Simulation summary

optB86b-vdW run on Ni₃La₇ (P6₃mc), +2% biaxial strain in the (10-10) plane, other dimensions held finished: electronic DOS in a window of about ±0.4 eV centered on the Fermi energy = 1.232 states/eV per atom
PBE+D3(BJ)-ATM run on Cu6Ir3Pt (P-6m2), at 6 GPa finished: mean atomic volume = 12.7 Å3/atom
Stillinger-Weber (force field) run on Zn₂SSe (P3m1) finished: elastic stiffness constant C44 = 35.41 GPa
PET-OMAD-S (machine-learned potential) run on AlGaN₂ (P3m1) finished: mean atomic volume = 10.9 Å3/atom
r2SCAN+rVV10 run on LaLuAl2O6 (Pmma), Pmma order with 33% unlike pairs (remark: doubtful: it includes the strain energy of another functional's geometry) finished: energy relative to the Imm2 ordering = 5.480 meV/atom
DFT (PBEsol) run on Ga2NP (Cm), -1% uniaxial strain along [100] finished: unit cell dimension a = 18.01 Å, b = 3.512 Å, lattice parameter c = 5.780 Å, crystal density = 5.027 g/cm³, average nearest-neighbor distance ⟨d_NN⟩ = 2.055 Å, distance from phosphorus to the closest atom in its first coordination shell = 2.269 Å
DFT (r2SCAN) run on SnPb₂Ba₃O₉ (Cmmm), at 10 GPa finished: unit cell dimension a = 5.870 Å, b = 17.62 Å, lattice parameter c = 4.151 Å, crystal density = 8.423 g/cm³, average nearest-neighbor distance ⟨d_NN⟩ = 2.224 Å, mean bond length between the Pb site and its 6 nearest neighbours = 2.096 Å
PBE+SOC run on CaHCl, isolated sheet finished: directional harmonic mean hole mass ⟨1/m_h*⟩⁻¹ = 6.464 m_e
rev-vdW-DF2 run on MgGeO2 (P4mm), at 3 GPa finished: unit cell dimension a = 3.741 Å, lattice parameter c = 3.906 Å, crystal density = 3.917 g/cm³, average nearest-neighbor distance ⟨d_NN⟩ = 1.996 Å, distance from magnesium to the closest atom in its first coordination shell = 1.969 Å, longest Mg–neighbour distance in the first coordination sphere = 1.969 Å
HSE06@PBE run on 6H-SiC (P6₃mc), +1% biaxial strain in the (0001) plane finished: calculated E_g = 2.93 eV; vs experimental value: unstrained SiC (α (mainly 6H), P63mc): band gap 2.86 eV (298 K)
PBE+U run on VCu₂OF₄ (Cmcm) finished: max. atomic spin moment m_s = 1.910 Bohr magnetons
GFN1-xTB (tight binding) run on Ge₅Sn₇ (Pmm2) finished: B_0 = 64 GPa
PBE0@PBE run on Ge₃Si₅ (Cmm2), -0.8% uniaxial strain along [010] finished: calculated minimum vertical band gap = 1.453 eV
MACE-MPA-0 (machine-learned potential) run on Ge₂Pb₃C₃Sn₂ (P3m1) finished: enthalpy of formation = 0.82 eV/atom
PET-MAD-S 1.6 (machine-learned potential) run on CuAg₅Sb₂ (Pm) finished: mean atomic volume = 18.7 Å3/atom
PBE+D3(BJ) run on SnGeS₂Te₂ (Pm) finished: electronic DOS in a window of about ±0.2 eV centered on the Fermi energy = 0.372 states/eV per atom
LAK run on CsCl-type NiBe, +1.6% biaxial strain in the (001) plane finished: electronic DOS in a window of about ±0.2 eV centered on the Fermi energy = 0.434 states/eV per atom, avg. Fermi velocity v_F = 4.626 10⁵ m/s, strain energy = 3.152 meV/atom, average in-plane stress (tensile positive) = 3.852 GPa
DFT (r2SCAN) run on B19′ TiNi, -1.5% biaxial strain in the (010) plane finished: calculated E_g = 0.00 eV; vs experimental value: unstrained TiNi (martensite, P21/m): band gap 0 eV (metallic, no gap)
vdW-DF-cx run on AlCrC (R3̄m) finished: mean atomic volume = 10.4 Å3/atom
DFT (LDA) run on CoCd₂MgO₄ (P3m1) (remark: not the ground state) finished: max. atomic spin moment m_s = 2.585 Bohr magnetons
DFT (PBE) run on MoHfN₂ (P3̄m1), +2% biaxial strain in the (11-20) plane, other dimensions held (remark: doubtful) finished: avg. Fermi velocity v_F = 3.263 10⁵ m/s
DFT (r2SCAN) run on SiGe (R3m), +1% biaxial strain in the (0001) plane finished: calculated minimum vertical band gap = 0.665 eV
MACE-MPA-0 (machine-learned potential) run on InB4Ge (Pmmm) (remark: without LO-TO splitting) finished: highest-frequency Γ mode without LO–TO splitting = 542 cm-1
GLLB-SC run on zinc-blende HfC finished: conduction-band effective mass = 0.49 m_e